DFT results

tetragonal CePd2Ge2 (space group I4/mmm)
functional: r²SCAN
ρ: 8.69 g/cc

tetragonal Mg2PdIn2 (space group I4/mmm)
functional: r²SCAN
remark: elastically unstable
ρ: 6.19 g/cc

orthorhombic BaSrYBiO6 (space group P222)
functional: r²SCAN
ρ: 6.66 g/cc

SrRhPdSnSb (space group P4/nmm)
functional: r²SCAN
ρ: 7.94 g/cc

monoclinic Pr6Ti2O6S7 (space group P21/m)
functional: r²SCAN
ρ: 5.34 g/cc

tetragonal Y2Ti2Ge2C (space group I4/mmm)
functional: r²SCAN
ρ: 5.47 g/cc

orthorhombic Ti2Mn3Si4 (space group Cmce)
functional: r²SCAN
remark: elastically unstable
ρ: 5.19 g/cc

B2 ScSb
functional: r²SCAN
remark: elastically unstable
ρ: 5.84 g/cc

tetragonal Ti8Zn (space group I4/mmm)
functional: r²SCAN
ρ: 4.87 g/cc

AsPO4 (space group P21/m)
functional: r²SCAN+rVV10
ρ: 3.74 g/cc

dibasic lead sulfate (Pb3O2(SO4)) (space group P21/m)
functional: r²SCAN+rVV10
ρ: 7.77 g/cc
experimental value: density = 7.63 g/cm³ (β, monoclinic, calculated from X-ray cell)

monoclinic Nb3CrMn8 (space group Cm)
functional: r²SCAN
ρ: 7.32 g/cc

La7YAl8O24 (space group Pm-3m)
functional: r²SCAN
ρ: 6.41 g/cc

Sr2CuAu3Al4 (space group P-4m2)
functional: r²SCAN
ρ: 7.50 g/cc

hexagonal ErCo6Ge6 (space group P6/mmm)
functional: r²SCAN
ρ: 9.24 g/cc

Ti3NbV8 (space group R3m)
functional: r²SCAN
ρ: 5.96 g/cc

Mg5CrS6 (space group C2/m)
functional: r²SCAN
ρ: 2.90 g/cc

monoclinic V2S9 (space group C2/c)
functional: r²SCAN+rVV10
ρ: 2.80 g/cc

VAlAsO (space group P4/nmm)
functional: r²SCAN
ρ: 5.16 g/cc

La2Sb2TeS (space group P4mm)
functional: r²SCAN+rVV10
ρ: 6.53 g/cc

orthorhombic Zr6CoRh2 (space group Amm2)
functional: r²SCAN
ρ: 7.72 g/cc

orthorhombic PdPt4 (space group Immm)
functional: r²SCAN
ρ: 19.4 g/cc

tetragonal La5AgSe8 (space group I-4)
functional: r²SCAN+rVV10
ρ: 6.48 g/cc

tetragonal LaNi2BiAs (space group P4/nmm)
functional: r²SCAN
ρ: 9.17 g/cc

β-Bi2Ti4O11
functional: r²SCAN
ρ: 6.29 g/cc
experimental value: Bi2Ti4O11 (C2/c): density = 6.1 g/cm³ (single crystal, pycnometric)

monoclinic Mg7Ga5 (space group C2/m)
functional: r²SCAN
remark: elastically unstable
ρ: 3.65 g/cc

Ag4ScF7 (space group C2/m)
functional: r²SCAN
remark: elastically unstable
ρ: 5.67 g/cc

Cs3BiCl6 (space group C2/c)
functional: r²SCAN+rVV10
ρ: 3.88 g/cc
experimental value: density = 3.64 g/cm³ (298 K)

orthorhombic U2Co3Al9 (space group Cmcm)
functional: r²SCAN
ρ: 6.79 g/cc

monoclinic ZnAu2F8 (space group C2/m)
functional: r²SCAN+rVV10
ρ: 6.87 g/cc

monoclinic AgTa2O6 (space group C2/m)
functional: r²SCAN
ρ: 8.04 g/cc

tetragonal La2Pd3ZnP4 (space group P-4m2)
functional: r²SCAN
ρ: 7.19 g/cc